Formula & Symmetry & System & Theory & Remark & Result \\
\hline
RhPt & - & thin (10$\bar{1}$1)-oriented layer, approx. thickness: 9 Å, orientation: {533} (parent cubic basis) & DFT-LDA & - & work function 5.73 eV \\
Nb$_5$S$_2$ & No. 139 & (110) facet, 7.1 Å slab & MACE-MPA-0 (machine-learned potential) & - & surface energy 1.44 J/m2 \\
Pd$_5$ZnSe & No. 123 & silver atom occupying a palladium lattice site (12-fold site), on 1 of 20 sublattice sites & PBEsol+DMFT & - & largest lasting moment of a d shell in the paramagnet 0.019 μB; largest instantaneous moment of a d shell 0.670 μB \\
Y$_2$Sn$_3$Sb & No. 141 & neutral vacant yttrium site, pure-element reservoirs, 24-atom supercell & OFR2 & doubtful: it includes the strain energy of another functional's geometry & formation energy 3.62 eV \\
TlCuSe & No. 129 & neutral interstitial fluorine atom, pure-element reservoirs, 24-atom supercell & DFT-LDA & doubtful: it includes the strain energy of another functional's geometry & formation energy -3.34 eV \\
distrontium cuprate (Sr$_2$CuO$_3$) & No. 71 & bismuth atom occupying a strontium lattice site, on 1 of 10 sublattice sites & HSE & doubtful: it includes the strain energy of another functional's geometry & substitution energy 4.21 eV \\
Ru$_5$Co$_2$ & No. 166 & - & PET-OMat-S (machine-learned potential) & - & lowest optical phonon at the zone centre (negative if imaginary) 65.56 cm⁻¹ \\
Mn$_3$Ir & No. 221 & neutral antisite manganese on the iridium sublattice, supercell of 32 atoms & GGA-PBEsol & - & density of states within about 0.4 eV of the Fermi level 1.411 states/eV per atom; spin polarisation near the Fermi level 4.93 %; net spin moment of the cell 8.585 μB; largest spin moment on one atom 0.743 μB \\
KRb3Cl8F4 & I4/mmm & - & rSCAN & doubtful: it includes the strain energy of another functional's geometry & formation energy -1.52 eV/atom \\
Sr2AuZn3 & Fmmm & neutral Sr vacancy (next to 4 Au and 8 Zn), 36-atom cell, from the pure elements & GGA-PBEsol & - & formation energy 2.91 eV \\
TiTaWRu & No. 99 & - & GGA-PBEsol & - & lowest optical phonon at the zone centre (negative if imaginary) 124.9 cm⁻¹ \\
theta-alumina & No. 12 & (100) facet, 17.2 Å slab & r²SCAN & - & ionization potential 7.11 eV \\
cubic antiperovskite Na$_3$TeH & - & neutral vacant hydrogen site, supercell of 40 atoms & r²SCAN & - & net spin moment of the cell 1 μB; largest spin moment on one atom 0.017 μB \\
ZrNbCN & No. 25 & oxygen atom occupying a nitrogen lattice site (next to 4 Nb and 2 Zr), on 1 of 8 sublattice sites & GGA-PBEsol & - & density of states within about 0.4 eV of the Fermi level 0.302 states/eV per atom \\
rosiaite-type manganese antimonate & - & (11$\bar{2}$0) facet, 10.4 Å slab & r2SCAN+rVV10 & - & magnetic moment 0.56 μB/atom \\
BaCu$_2$P$_4$ & No. 70 & - & N12 & - & density of states within about 0.4 eV of the Fermi level 0.155 states/eV per atom \\